* amorphous In-Ga-Zn oxide (In:Ga:Zn = 1:1:4), Ga atom (bonded to 4 O at 1.82 to 1.92 Å), defect-free, quenched sample 3: r2SCAN (remark: such values missed their lab check; a learned potential made the glass) ⁷¹Ga quadrupole coupling constant (C_Q) -16.4 MHz, quadrupolar asymmetry parameter ηQ 0.67